First-principles data

Ag4TeSe2S3 in No. 12
functional: WC
remark: doubtful: the cell and its end members may not have kept one structure
excess enthalpy over a mechanical mixture of I4/m Ag4TeSe5 and I4/m Ag4TeS5: 3.960 meV atom⁻¹

Ag4TeSeS4 in No. 8
functional: PBEsol
remark: doubtful: the cell and its end members may not have kept one structure
excess enthalpy over a mechanical mixture of I4/m Ag4TeSe5 and I4/m Ag4TeS5: 3.307 meV atom⁻¹